## amorphous ZrO2 capacitor with TiN(001) electrodes and 5.2 excess O atoms per nm², Zr atom (bonded to 5 O at 2.08 to 2.18 Å, 1 F at 2.24 Å and 1 N at 2.73 Å; bonded to the added F; 2.7 Å into the amorphous ZrO2 from the electrode's outer plane) at F on O's site (1.9 Å into the amorphous ZrO2 from the electrode's outer plane) in a stack
LAK ΔSCF on r2SCAN geometries results
remark: atoms' shifts narrowly missed their lab check; one small model of the interface; a final state screened by an electron from the metal, up to 1 eV under the poorly screened one; the oxide's binding energies are probably too high
Zr 3d BE shift vs. ZrF4(g) (solid from E_F, gas from E_vac): -8.69 eV